Relaxed structures from a DFT study of an Al vacancy near the interface of pseudomorphic Al0.5Ga0.5N on GaN(0001)

They can include metastable forms and reference structures, such as a clean host or a free molecule. Learned potentials proposed many of the starting structures, and made any amorphous part.

A periodic cell (Al79Ga240N320, charge -1, net moment 2 μB), relaxed in HSE06:
639
Lattice="12.7344 11.0283 0 -12.7344 11.0283 0 0 0 25.6158" pbc="T T T"
N 0.006 1.841 0.728
N -4.776 4.596 0.683
N -1.586 4.6 0.728
N 1.593 4.595 0.683
N 4.779 4.582 0.734
N -6.369 7.35 0.683
N -3.183 7.352 0.728
N -0.006 7.353 0.684
N 3.174 7.363 0.734
N -11.138 10.11 0.729
N -7.96 10.105 0.684
N -4.774 10.104 0.729
N -1.595 10.103 0.685
N 1.588 10.115 0.73
N 4.753 10.131 0.69
N 7.974 10.126 0.729
N 11.144 10.113 0.685
N -3.183 12.849 0.688
N -9.552 12.859 0.683
N -6.365 12.86 0.73
N -0.003 12.869 0.729
N 3.169 12.879 0.688
N 6.368 12.872 0.726
N 9.557 12.876 0.686
N -4.77 15.595 0.69
N -1.591 15.624 0.726
N 1.586 15.629 0.685
N 4.776 15.627 0.728
N -3.164 18.388 0.729
N 0.007 18.384 0.686
N 3.189 18.383 0.729
N 6.364 7.352 0.971
Ga -3.186 3.677 1.334
Ga 0.006 3.679 1.347
Ga 3.174 3.663 1.336
Ga -4.781 6.429 1.335
Ga -1.589 6.437 1.349
Ga 1.577 6.431 1.337
Ga -9.546 9.193 1.348
Ga -6.373 9.184 1.335
Ga -3.179 9.191 1.349
Ga -0.005 9.189 1.336
Ga 6.361 9.248 1.303
Ga 9.553 9.194 1.34
Ga -11.138 11.947 1.348
Ga -7.962 11.94 1.335
Ga -4.77 11.944 1.35
Ga -1.595 11.939 1.337
Ga 11.139 11.946 1.332
Ga 1.592 11.956 1.349
Ga 4.763 11.961 1.331
Ga 7.969 11.958 1.339
Ga -3.18 14.688 1.331
Ga 0.001 14.711 1.344
Ga 3.174 14.71 1.335
Ga 6.372 14.707 1.343
Ga -4.73 17.429 1.303
Ga -1.581 17.467 1.339
Ga 1.588 17.463 1.335
Ga 4.781 17.464 1.348
Ga -0.006 20.218 1.333
Ga 4.734 6.409 1.353
Ga 3.188 9.207 1.354
Ga -6.352 14.701 1.354
N -3.184 3.679 3.298
N 0.002 3.678 3.305
N 3.18 3.672 3.298
N -4.778 6.433 3.298
N -1.591 6.435 3.307
N 1.586 6.432 3.299
N 4.764 6.427 3.314
N -9.549 9.192 3.306
N -6.37 9.188 3.299
N -3.182 9.19 3.307
N -0.003 9.189 3.299
N 3.182 9.194 3.311
N 6.363 9.203 3.293
N 9.554 9.194 3.305
N -11.141 11.948 3.306
N -7.961 11.944 3.299
N -4.774 11.945 3.308
N -1.593 11.943 3.3
N 11.142 11.949 3.297
N 1.592 11.95 3.308
N 4.77 11.954 3.298
N 7.962 11.956 3.303
N -6.366 14.702 3.311
N -3.182 14.697 3.299
N 0.003 14.706 3.305
N 3.18 14.708 3.299
N 6.369 14.709 3.304
N -4.767 17.453 3.294
N -1.585 17.462 3.304
N 1.592 17.462 3.299
N 4.778 17.464 3.306
N -0.001 20.219 3.298
Ga -0.001 1.838 3.93
Ga -4.775 4.596 3.933
Ga -1.592 4.595 3.931
Ga 1.592 4.595 3.935
Ga 4.774 4.588 3.936
Ga -6.367 7.352 3.935
Ga -3.186 7.351 3.932
Ga -0.001 7.354 3.936
Ga 3.177 7.355 3.936
Ga 6.372 7.356 3.91
Ga -11.145 10.108 3.931
Ga -7.959 10.109 3.935
Ga -4.777 10.107 3.933
Ga -1.591 10.109 3.937
Ga 1.589 10.112 3.933
Ga 4.776 10.116 3.931
Ga 7.959 10.113 3.923
Ga 11.142 10.111 3.931
Ga -9.55 12.864 3.936
Ga -6.368 12.863 3.933
Ga -3.182 12.864 3.935
Ga -0.002 12.868 3.931
Ga 3.183 12.871 3.934
Ga 6.367 12.868 3.927
Ga 9.552 12.869 3.931
Ga -4.771 15.622 3.931
Ga -1.592 15.624 3.928
Ga 1.591 15.626 3.934
Ga 4.775 15.624 3.93
Ga -3.182 18.381 3.923
Ga 0.001 18.382 3.932
Ga 3.183 18.38 3.932
N 0 1.839 5.892
N -4.776 4.596 5.894
N -1.592 4.596 5.893
N 1.592 4.596 5.894
N 4.774 4.593 5.895
N -6.367 7.352 5.895
N -3.185 7.352 5.893
N -0.001 7.352 5.896
N 3.181 7.353 5.895
N 6.367 7.353 5.88
N -11.143 10.109 5.893
N -7.959 10.109 5.895
N -4.776 10.108 5.894
N -1.593 10.109 5.896
N 1.589 10.11 5.894
N 4.773 10.112 5.893
N 7.959 10.111 5.888
N 11.143 10.111 5.893
N -9.551 12.866 5.895
N -6.368 12.864 5.894
N -3.184 12.865 5.895
N -0.002 12.867 5.893
N 3.182 12.868 5.895
N 6.366 12.868 5.891
N 9.551 12.868 5.893
N -4.775 15.622 5.893
N -1.593 15.623 5.891
N 1.591 15.625 5.894
N 4.775 15.624 5.892
N -3.183 18.381 5.889
N 0 18.382 5.894
N 3.183 18.381 5.893
Ga -3.184 3.677 6.524
Ga -0.001 3.676 6.525
Ga 3.183 3.676 6.526
Ga -4.776 6.433 6.526
Ga -1.593 6.433 6.526
Ga 1.591 6.433 6.527
Ga 4.777 6.435 6.519
Ga -9.552 9.19 6.525
Ga -6.368 9.19 6.526
Ga -3.185 9.189 6.526
Ga 0 9.191 6.527
Ga 3.183 9.192 6.524
Ga 6.367 9.19 6.516
Ga 9.549 9.191 6.52
Ga -11.144 11.947 6.525
Ga -7.959 11.947 6.526
Ga -4.776 11.946 6.526
Ga -1.592 11.947 6.526
Ga 1.59 11.949 6.525
Ga 4.775 11.949 6.523
Ga 7.958 11.948 6.521
Ga 11.142 11.948 6.523
Ga -6.367 14.703 6.524
Ga -3.183 14.705 6.523
Ga -0.002 14.705 6.524
Ga 3.183 14.706 6.525
Ga 6.366 14.704 6.524
Ga -4.776 17.463 6.516
Ga -1.593 17.462 6.522
Ga 1.591 17.463 6.525
Ga 4.774 17.461 6.525
Ga -0.001 20.219 6.524
N -3.184 3.677 8.483
N -0.001 3.676 8.486
N 3.182 3.676 8.484
N -4.776 6.433 8.484
N -1.593 6.433 8.486
N 1.591 6.433 8.484
N 4.774 6.433 8.481
N -9.552 9.19 8.486
N -6.368 9.19 8.484
N -3.185 9.19 8.487
N -0.001 9.19 8.485
N 3.182 9.191 8.485
N 6.366 9.19 8.477
N 9.55 9.191 8.482
N -11.144 11.947 8.486
N -7.96 11.947 8.484
N -4.777 11.946 8.486
N -1.593 11.947 8.484
N 1.59 11.948 8.486
N 4.774 11.948 8.482
N 7.958 11.948 8.483
N 11.142 11.948 8.482
N -6.368 14.704 8.485
N -3.184 14.704 8.482
N -0.001 14.704 8.485
N 3.183 14.705 8.483
N 6.366 14.705 8.485
N -4.777 17.462 8.477
N -1.593 17.461 8.483
N 1.591 17.462 8.483
N 4.774 17.462 8.486
N -0.001 20.219 8.482
Ga -0.003 1.837 9.118
Ga -4.776 4.596 9.116
Ga -1.594 4.594 9.119
Ga 1.592 4.596 9.116
Ga 4.774 4.595 9.116
Ga -6.367 7.353 9.117
Ga -3.186 7.351 9.12
Ga 0 7.353 9.117
Ga 3.182 7.352 9.116
Ga 6.368 7.353 9.111
Ga -11.145 10.108 9.118
Ga -7.959 10.11 9.117
Ga -4.778 10.108 9.12
Ga -1.592 10.11 9.117
Ga 1.59 10.109 9.118
Ga 4.776 10.11 9.112
Ga 7.956 10.108 9.114
Ga 11.142 10.11 9.113
Ga -9.551 12.867 9.116
Ga -6.369 12.866 9.118
Ga -3.184 12.867 9.115
Ga -0.002 12.866 9.118
Ga 3.184 12.867 9.115
Ga 6.365 12.866 9.117
Ga 9.55 12.867 9.114
Ga -4.775 15.625 9.112
Ga -1.594 15.623 9.117
Ga 1.592 15.624 9.115
Ga 4.773 15.623 9.118
Ga -3.187 18.38 9.114
Ga -0.001 18.381 9.114
Ga 3.181 18.38 9.119
N -0.004 1.836 11.078
N -4.775 4.596 11.073
N -1.596 4.593 11.079
N 1.592 4.596 11.073
N 4.771 4.594 11.076
N -6.367 7.353 11.074
N -3.188 7.35 11.079
N 0.001 7.353 11.073
N 3.18 7.351 11.076
N 6.368 7.354 11.068
N -11.146 10.108 11.078
N -7.958 10.11 11.074
N -4.779 10.107 11.079
N -1.591 10.11 11.073
N 1.588 10.108 11.078
N 4.776 10.111 11.07
N 7.955 10.108 11.074
N 11.143 10.111 11.071
N -9.55 12.867 11.073
N -6.371 12.864 11.078
N -3.183 12.867 11.072
N -0.004 12.865 11.078
N 3.184 12.868 11.072
N 6.363 12.865 11.077
N 9.552 12.868 11.071
N -4.775 15.625 11.07
N -1.596 15.622 11.077
N 1.593 15.625 11.072
N 4.771 15.622 11.079
N -3.188 18.379 11.074
N 0.001 18.382 11.071
N 3.18 18.379 11.079
Ga -3.188 3.674 11.716
Ga 0 3.677 11.706
Ga 3.181 3.675 11.716
Ga -4.779 6.431 11.717
Ga -1.591 6.434 11.706
Ga 1.589 6.432 11.716
Ga 4.776 6.435 11.703
Ga -9.551 9.191 11.706
Ga -6.371 9.188 11.717
Ga -3.183 9.191 11.706
Ga -0.004 9.189 11.716
Ga 3.185 9.191 11.704
Ga 6.364 9.189 11.713
Ga 9.551 9.191 11.702
Ga -11.143 11.948 11.706
Ga -7.963 11.946 11.716
Ga -4.775 11.948 11.705
Ga -1.595 11.946 11.716
Ga 1.592 11.949 11.705
Ga 4.772 11.946 11.715
Ga 7.959 11.948 11.703
Ga 11.138 11.946 11.715
Ga -6.367 14.706 11.704
Ga -3.187 14.703 11.715
Ga 0 14.706 11.705
Ga 3.18 14.703 11.716
Ga 6.367 14.705 11.705
Ga -4.779 17.461 11.713
Ga -1.592 17.463 11.703
Ga 1.587 17.46 11.716
Ga 4.775 17.462 11.706
Ga -0.004 20.217 11.715
N -3.215 3.659 13.683
N 0.029 3.693 13.659
N 3.152 3.658 13.682
N -4.807 6.415 13.684
N 1.56 6.416 13.682
N -1.563 6.45 13.66
N 4.805 6.451 13.656
N -9.522 9.208 13.659
N -6.399 9.172 13.684
N -3.154 9.208 13.66
N -0.032 9.173 13.682
N 3.213 9.208 13.657
N 6.336 9.173 13.678
N 9.58 9.208 13.655
N -7.991 11.929 13.682
N -1.623 11.93 13.682
N 4.744 11.93 13.68
N 11.111 11.93 13.681
N -11.113 11.965 13.659
N -4.746 11.965 13.658
N 1.621 11.966 13.658
N 7.988 11.965 13.656
N -6.338 14.722 13.657
N -3.215 14.687 13.68
N 0.029 14.722 13.658
N 3.152 14.687 13.682
N 6.396 14.722 13.659
N -4.807 17.444 13.678
N 1.56 17.444 13.682
N -1.563 17.479 13.656
N 4.805 17.479 13.66
N -0.032 20.201 13.681
Ga 0.001 1.839 14.279
Al -4.778 4.594 14.266
Ga -1.591 4.596 14.28
Al 1.589 4.594 14.265
Ga 4.777 4.598 14.278
Al -6.37 7.351 14.267
Ga -3.182 7.353 14.28
Al -0.002 7.352 14.265
Ga 3.186 7.354 14.278
Al 6.365 7.352 14.263
Ga -11.142 10.11 14.279
Al -7.962 10.108 14.266
Ga -4.774 10.111 14.28
Al -1.594 10.109 14.266
Ga 1.593 10.111 14.278
Al 4.774 10.109 14.264
Ga 7.96 10.11 14.277
Al 11.139 10.108 14.264
Al -9.553 12.865 14.265
Ga -6.366 12.868 14.278
Al -3.186 12.866 14.265
Ga 0.001 12.869 14.279
Al 3.181 12.866 14.265
Ga 6.369 12.867 14.279
Al 9.548 12.865 14.265
Al -4.777 15.624 14.263
Ga -1.591 15.626 14.278
Al 1.589 15.623 14.266
Ga 4.777 15.624 14.28
Ga -3.183 18.382 14.277
Al -0.003 18.38 14.265
Ga 3.184 18.381 14.28
N 0.027 1.854 16.235
N -4.809 4.576 16.161
N -1.564 4.611 16.236
N 1.557 4.576 16.159
N 4.803 4.612 16.234
N -6.401 7.333 16.161
N -0.034 7.334 16.16
N 6.334 7.334 16.155
N -3.156 7.368 16.236
N 3.212 7.369 16.234
N -11.115 10.125 16.235
N -7.993 10.09 16.161
N -4.748 10.125 16.236
N -1.626 10.091 16.16
N 1.618 10.127 16.233
N 4.742 10.091 16.156
N 7.986 10.126 16.23
N 11.109 10.091 16.157
N -9.584 12.847 16.159
N -3.217 12.848 16.159
N 3.15 12.848 16.159
N 9.517 12.847 16.159
N -6.339 12.881 16.233
N 0.027 12.884 16.235
N 6.395 12.883 16.233
N -4.808 15.605 16.156
N -1.564 15.64 16.233
N 1.558 15.605 16.16
N 4.803 15.639 16.236
N -3.156 18.397 16.23
N -0.034 18.362 16.159
N 3.211 18.397 16.236
Ga -3.194 3.669 16.808
Al 0.004 3.679 16.802
Ga 3.173 3.671 16.804
Ga -4.786 6.426 16.807
Al -1.587 6.436 16.802
Ga 1.582 6.428 16.804
Al 4.783 6.439 16.804
Al -9.547 9.193 16.802
Ga -6.378 9.184 16.807
Al -3.179 9.193 16.802
Ga -0.01 9.186 16.806
Al 3.189 9.196 16.798
Ga 6.358 9.184 16.808
Al 9.554 9.193 16.802
Al -11.139 11.95 16.802
Ga -7.969 11.942 16.806
Ga -1.603 11.943 16.807
Ga 4.766 11.941 16.807
Al 7.962 11.949 16.803
Ga 11.131 11.94 16.807
Al -4.771 11.951 16.802
Al 1.596 11.952 16.802
Al -6.361 14.708 16.798
Ga -3.194 14.701 16.807
Al 0.002 14.709 16.803
Ga 3.172 14.698 16.808
Al 6.371 14.705 16.804
Ga -4.786 17.458 16.808
Al -1.59 17.465 16.803
Ga 1.579 17.456 16.808
Al 4.779 17.463 16.803
Ga -0.013 20.213 16.807
N 0.034 3.696 18.695
N -1.559 6.452 18.695
N 4.811 6.455 18.697
N -9.518 9.209 18.695
N -3.151 9.209 18.695
N 3.214 9.214 18.686
N 9.585 9.211 18.688
N -11.11 11.966 18.695
N -4.742 11.965 18.694
N 1.623 11.969 18.694
N 7.991 11.968 18.692
N -6.332 14.72 18.686
N 0.031 14.725 18.695
N 6.4 14.723 18.696
N -1.559 17.481 18.692
N 4.808 17.48 18.695
N -3.216 3.658 18.764
N 3.149 3.656 18.76
N -4.808 6.414 18.765
N 1.557 6.414 18.76
N -6.4 9.171 18.764
N -0.033 9.172 18.763
N 6.335 9.173 18.758
N -7.991 11.928 18.763
N -1.625 11.929 18.763
N 4.742 11.931 18.76
N 11.11 11.929 18.763
N -3.216 14.686 18.76
N 3.149 14.687 18.764
N -4.808 17.444 18.758
N 1.558 17.444 18.764
N -0.033 20.2 18.762
Ga 0.006 1.842 19.337
Al -4.783 4.589 19.336
Ga -1.584 4.599 19.337
Al 1.586 4.592 19.335
Ga 4.787 4.595 19.325
Al -6.375 7.347 19.335
Al -0.007 7.349 19.334
Ga -3.177 7.356 19.335
Ga 3.189 7.363 19.325
Ga -11.138 10.112 19.337
Al -7.966 10.105 19.334
Ga -4.768 10.114 19.336
Al -1.598 10.106 19.335
Ga 1.601 10.116 19.336
Al 4.771 10.105 19.34
Ga 7.966 10.111 19.347
Al 11.131 10.104 19.337
Al -9.558 12.862 19.334
Ga -6.358 12.873 19.336
Al -3.191 12.866 19.337
Ga 0.006 12.873 19.337
Al 3.178 12.862 19.337
Ga 6.375 12.866 19.342
Al 9.541 12.86 19.337
Al -4.782 15.624 19.339
Ga -1.589 15.632 19.342
Al 1.582 15.621 19.337
Ga 4.782 15.626 19.338
Ga -3.179 18.387 19.347
Al -0.011 18.376 19.337
Ga 3.189 18.384 19.337
Al 6.37 7.355 19.35
N -4.811 4.574 21.227
N 1.56 4.577 21.227
N -6.403 7.33 21.226
N -0.037 7.333 21.225
N 6.336 7.336 21.235
N -7.994 10.086 21.226
N -1.629 10.087 21.226
N 4.727 10.092 21.215
N 11.111 10.093 21.226
N -9.586 12.843 21.225
N -3.22 12.841 21.225
N 9.517 12.849 21.225
N 3.143 12.851 21.225
N -4.816 15.592 21.215
N 1.553 15.606 21.227
N -0.035 18.362 21.225
N 0.032 1.857 21.296
N -1.56 4.613 21.296
N 4.808 4.602 21.279
N -3.155 7.368 21.295
N 3.205 7.378 21.279
N -11.111 10.126 21.296
N -4.746 10.122 21.295
N 1.615 10.131 21.295
N 7.997 10.129 21.286
N -6.338 12.876 21.295
N 0.025 12.887 21.296
N 6.395 12.882 21.299
N -1.567 15.643 21.298
N 4.804 15.641 21.297
N -3.15 18.407 21.286
N 3.214 18.398 21.296
Al 4.79 6.442 21.807
Ga -3.194 3.667 21.867
Al 0.008 3.68 21.867
Ga 3.179 3.67 21.863
Ga -4.787 6.424 21.865
Al -1.587 6.436 21.865
Ga 1.585 6.432 21.863
Al -9.547 9.192 21.866
Ga -6.378 9.182 21.864
Al -3.179 9.191 21.866
Ga -0.011 9.186 21.864
Al 3.192 9.202 21.863
Ga 6.354 9.181 21.941
Al 9.55 9.192 21.871
Al -11.138 11.949 21.865
Ga -7.968 11.939 21.864
Al -4.768 11.948 21.866
Ga -1.605 11.942 21.865
Ga 4.762 11.932 21.877
Al 7.963 11.941 21.878
Ga 11.13 11.94 21.867
Al 1.594 11.956 21.867
Al -6.354 14.707 21.863
Ga -3.206 14.704 21.876
Al -0.002 14.712 21.87
Ga 3.169 14.699 21.866
Al 6.371 14.702 21.87
Ga -4.792 17.457 21.941
Al -1.598 17.471 21.878
Ga 1.576 17.458 21.867
Al 4.779 17.463 21.867
Ga -0.015 20.212 21.867
N 4.542 6.298 23.672
N 3.144 3.636 23.824
N -3.209 3.669 23.825
N 0.039 3.699 23.762
N -4.81 6.414 23.824
N 1.539 6.416 23.824
N -1.561 6.456 23.761
N -9.514 9.21 23.762
N -6.402 9.166 23.824
N -3.149 9.205 23.762
N -0.036 9.17 23.824
N 3.204 9.228 23.762
N 9.592 9.217 23.763
N 6.312 9.386 23.797
N -7.992 11.92 23.825
N -1.62 11.911 23.824
N 11.115 11.934 23.826
N -11.108 11.963 23.761
N -4.738 11.952 23.762
N 1.617 11.978 23.763
N 4.707 11.979 23.829
N 8.015 12.004 23.765
N -3.194 14.631 23.829
N -6.325 14.702 23.762
N 0.035 14.726 23.764
N 3.14 14.704 23.825
N 6.402 14.732 23.763
N -4.637 17.318 23.797
N 1.567 17.45 23.825
N -1.519 17.485 23.765
N 4.813 17.483 23.762
N -0.03 20.204 23.826
Ga 0.007 1.841 24.388
Ga 4.8 4.539 24.408
Al -4.779 4.592 24.397
Ga -1.583 4.602 24.389
Al 1.593 4.594 24.396
Al -6.371 7.347 24.398
Ga -3.181 7.352 24.39
Al -0.014 7.353 24.398
Ga 3.148 7.402 24.408
Ga -11.14 10.109 24.389
Al -7.962 10.103 24.398
Ga -4.771 10.104 24.39
Al -1.595 10.1 24.399
Ga 1.591 10.126 24.389
Al 4.78 10.137 24.391
Ga 7.938 10.101 24.372
Al 11.13 10.105 24.396
Al -3.178 12.841 24.401
Al -9.556 12.85 24.398
Ga -6.355 12.857 24.389
Ga -0.003 12.875 24.389
Al 3.164 12.888 24.4
Ga 6.373 12.86 24.378
Al 9.552 12.873 24.398
Al -4.752 15.616 24.391
Ga -1.599 15.635 24.379
Al 1.58 15.632 24.398
Ga 4.78 15.626 24.388
Ga -3.205 18.37 24.372
Al 0.002 18.382 24.399
Ga 3.192 18.383 24.39
